r2SCAN meta-GGA run on amorphous 5:1:6 indium-gallium-zinc oxide, In atom (bonded to 4 O; to 5 O without the defect; 3.34 Å from the defect) at an O vacancy (charge 0; the missing O was bonded to 3 In; nearest metals In at 1.3 Å, In at 2.2 Å, In at 3.0 Å, Zn at 3.3 Å and In at 3.3 Å) (remark: such values missed their lab check, which had only other elements; a learned potential made the glass; includes a lasting rearrangement of the glass) finished: quadrupole coupling constant C_Q of ¹¹⁵In = 221 MHz, asymmetry ηQ of the quadrupole coupling tensor = 0.51
DFT (PBEsol) run on BaPd2As2 (P4/mmm), r2SCAN structure finished: ρ₀λ product along a (constant mean free path approximation) = 18.5 ×10⁻¹⁶ Ω m², ρλ along the c axis at constant λ = 30.2 ×10⁻¹⁶ Ω m², resistivity scaling figure of merit ρλ (constant-λ approximation, from orientation-averaged σ) = 21.3 ×10⁻¹⁶ Ω m²
HSE06 hybrid DFT run on c-silicon, Ag_Si, charge -1, spin 1, about C3v symmetry, nucleus: Si with 4 Si at 2.32 to 2.36 Å, 3.82 Å from the atom with the most spin, mean of 3 alike (remark: the ground state is unsure) finished: site spin magnetisation (Voronoi-cell integration) = 0.014 electrons, net s-electron spin within the atom's projector augmented-wave sphere = 0.001 electrons, net p-electron spin within the atom's projector augmented-wave sphere = 0.007 electrons
rev-vdW-DF2 run on elementary step CH3C(CH3)NCCH2* → CH3C(CH3)NC* + CH2* on NiSi(111) with mixed Ni/Si termination finished: dTS(C–C) of the breaking bond = 2.03 Å, abs(ν_imag) at the TS, rigid slab = 337 1/cm, net Bader charge of the adsorbate at the transition state = -2.62 e, ZPE(TS) − ZPE(reactant state) = -0.08 eV
DFT (PBEsol) run on TiO2 in the rutile structure with Sc on 2 of the Ti sites and 1 O site left vacant in 8 formula units, lowest arrangement found, (101) film clamped to the lattice of IrO2, space group P1 (remark: not checked against measurements) finished: lowest optical phonon frequency at q = 0 (23-atom cell, no non-analytic correction) = 89 1/cm, highest optical phonon frequency at q = 0 (23-atom cell, no non-analytical correction) = 840 1/cm
harmonic transition-state theory on r2SCAN+rVV10//rev-vdW-DF2 run on reaction TaCp(CO)4* → Ta(cyclo[CCHCHCHCH])(CO)4* + H* on Si-terminated TaSi2(10-12) (remark: the same calculation in rev-vdW-DF2 missed its lab check on barriers; the surface itself rearranges) finished: log10 kf(200 °C) in s⁻¹ = 3.6, log10 kf(300 °C) in s⁻¹ = 5.3, log10 kf(400 °C) in s⁻¹ = 6.5, log10 kb (s⁻¹ per site, unit coverages) at 300 °C = 0.2, log10 of the reactive sticking coefficient at 300 °C = -2.6
DD-PBE0 on HSE06 geometries run on α-quartz silica, Ge_Si–Va_O, charge -1, spin 1/2, about C1 symmetry, nucleus: Si with 4 O at 1.57 to 1.63 Å, 3.27 Å from the atom with the most spin (remark: a lower, rearranged state exists; the isotropic part lacks core polarization) finished: ²⁹Si isotropic hyperfine coupling constant = -29.8 MHz, axial component b of the ²⁹Si hyperfine tensor (A∥ = a + 2b) = -2.44 MHz
transition-state theory on optB88-vdW//r2SCAN+rVV10 run on clean (111) surface of copper, reaction MoCl5 → MoCl4* + Cl* at a full inhibitor layer of acetylacetone (enol) (bound by Hacac → C5H7O2* + ½ H2; 2.7 per nm²), less one molecule per cell,, 1.48 nm² cell, gas at 10 Pa (remark: not checked against measurements; an unconfirmed saddle; the product can fall back, so it assumes a further step that takes 1 s; with estimated vibrations) finished: log10 of net reaction events per site per second at 250 °C, disregarding competing reactions = -0.1, log10 of net reaction events per site per second at 400 °C, disregarding competing reactions = 0.0, log10 of net reaction events per site per second at 550 °C, disregarding competing reactions = 0.1
ωB97M-V//ωB97X-D3(BJ) run on gas-phase reaction CoCp2 + SiH(NH2)3 → CoHCp + Si(NH2)3(cyclo[CHCHCHCHCH]), second reactant: a molecular model of a hydride on nitride; surface modeled: silicon nitride (remark: not checked against measurements) finished: 298 K reaction enthalpy = 133.4 kJ/mol, molar Gibbs energy change on reaction at 100 °C and a pressure of 1 bar = 117.7 kJ/mol, molar Gibbs energy change on reaction at 200 °C and a pressure of 1 bar = 113.2 kJ/mol, molar Gibbs energy change on reaction at 300 °C and a pressure of 1 bar = 108.5 kJ/mol, molar Gibbs energy change on reaction at 400 °C and a pressure of 1 bar = 103.7 kJ/mol
ωB97X-D3(BJ) run on reactant complex of the gas-phase abstraction Ru(C6H6)(chd) + H → Ru(cyclo[CH2CHCHCHCHCH])(C6H6) + H2, doublet; chd: 1,3-cyclohexadiene finished: C–H distance (bond broken in the reaction) = 1.11 Å, carbon-hydrogen bond order from Mayer analysis for the bond that the reaction breaks = 0.93, interatomic distance for the H-H bond made in the reaction = 3.09 Å, bond order (Mayer) of the H-H bond created by the reaction = 0.00
r2SCAN-D4/SMD//B3LYP-D4 run on splitting of Si(GeH3)2(OH)-SiH3 (a cluster standing in for SiGe) at its Si-Si bond by HF in water, 3 further explicit waters, etchant at 1 mol/L, associative path (remark: this method missed its lab check) finished: complexation free energy at 25 °C (reactant complex minus separated reactants) = 15.8 kJ/mol, ΔG‡(TS1) relative to separated reactants (Si–F formation + 2 H transfers, 25 °C) = 53.0 kJ/mol, Gibbs energy of the addition intermediate at 25 °C measured from the isolated reactants = 50.5 kJ/mol, G(TS2) − G(separated reactants) for Si–Si breaking with 2 H transfers at 25 °C = 97.3 kJ/mol, G(product complex) − G(separated reactants) at 25 °C = -78.3 kJ/mol
harmonic free energies on rev-vdW-DF2 run on atomic oxygen overlayer on the rhodium (111) surface, 1.01 nm² cell (remark: rough, and ignores reactions) finished: equilibrium θ under O2 (10 Pa, 200 °C) = 13.9 per nm², equilibrium θ under O2 (10 Pa, 300 °C) = 11.9 per nm², equilibrium θ under O2 (10 Pa, 400 °C) = 9.9 per nm²
r2SCAN ΔSCF on r2SCAN+rVV10 geometries run on fully oxygen-covered TiN(111), with the O adatoms extending the N sublattice and a third of them carrying H, Hf atom (bonded to 4 Cl, and to O of the surface) of intact adsorbed HfCl4, coverage 1.08 per nm² (remark: not checked against measurements; an idealized termination; less sure for a transition metal in a compound) finished: EB(Hf 4f7/2) + Φ(adsorbate-free surface) − EB(Hf 4f7/2 of Hf bonded to 4 Cl in gas-phase HfCl4) = -3.88 eV, initial-state Hf 4f7/2 CLS vs Hf bonded to 4 Cl in HfCl4(g), after adding Φ of the adsorbate-free surface = -1.75 eV, Hf 4f7/2 binding-energy shift due to final-state effects, relative to hafnium bonded to 4 chlorine atoms in gaseous HfCl4, after adding the work function of the surface without adsorbates = -2.13 eV
HSE06 on r2SCAN geometries run on non-crystalline In-Zn oxide of metal composition In:Zn = 1:5, O atom (bonded to 1 In and 3 Zn; 2.89 Å from the defect) (the lower in coupling of 2 such) at an O vacancy holding one H (charge +1; as H on metal; the missing O was bonded to 1 In and 4 Zn; nearest metals Zn at 1.8 Å, Zn at 2.2 Å, In at 2.2 Å, Zn at 2.6 Å and Zn at 2.7 Å) (remark: such values missed their lab check; a learned potential made the glass) finished: electric quadrupole coupling constant C_Q of the O-17 nucleus = -2.81 MHz
rev-vdW-DF2//r2SCAN+rVV10 run on OH-terminated amorphous Ta2O5 (4.7 OH nm⁻²), reaction Hf(NMe2)4 → HfC8H24N4(H2)* (in which the surface's O-H bond parts, with what it took from the surface in brackets; Hf(NMe2)4 = tetrakis(dimethylamido)hafnium) at a full inhibitor layer of trimethoxy(propyl)silane (bound by Si(nPr)(OMe)3 + H* → SiC5H13O2* + CH4O; 1.6 per nm²), less one molecule per cell,, 1.27 nm² cell (remark: not checked against measurements; one patch of a glass that a learned potential made; the slab has a lower form) finished: reaction energy before product desorption, relative to the separated reactants = -1.49 eV
r2SCAN+rVV10 run on hydrogenated a-SiC containing 42 atom % H (Si40C44H60 supercell), reaction Si-CH3 + HCl → Si-Cl + CH4 of one molecule with one Si-CH3 bond, at one 1.88 Å bond picked for a low transition state and as typical, with the attacked Si bonded to 4 C, and the leaving C to 3 H and 1 Si at angles of 106°, 108° and 120° to the bond (remark: not checked against measurements; the glass is a bond-switching model) finished: reactant complex energy with respect to the isolated molecule and the empty glass = 0.26 eV